First-principles data

NaLiHgBr4 (space group Imma) by r2SCAN+rVV10 -> formation energy -1.21 eV/atom
Pd₁₉Ge₁₂ (space group No. 5) by r2SCAN -> mean Bader charge (Pd) -0.27 e, mean Bader charge (Ge) 0.44 e
La2GaSe (space group Cmcm) by r2SCAN+rVV10 -> interband ε2 (3 eV) 6.7, interband ε2 (5 eV) 8.2
YZrFe₂Ge₂C (space group No. 8) by r2SCAN -> mean Bader charge (Y) 1.68 e, mean Bader charge (Zr) 1.69 e, mean Bader charge (Fe) 0.25 e, mean Bader charge (Ge) -1.08 e, mean Bader charge (C) -1.72 e